Calculated properties

compound & space group & case & theory & largest screened d-shell local moment in the paramagnetic phase [Bohr magnetons] & largest instantaneous d-electron local moment [Bohr magnetons] & quasiparticle mass renormalization \\
\hline
(001) Ba$_2$MoO$_4$ surface & I4/mmm & 6.7 Å thin film & PBEsol+DMFT & 1.075 & 1.924 & 2.238 \\
α-Co & P6$_3$/mmc & - & PBEsol+DMFT & 0.623 & 1.577 & 1.977 \\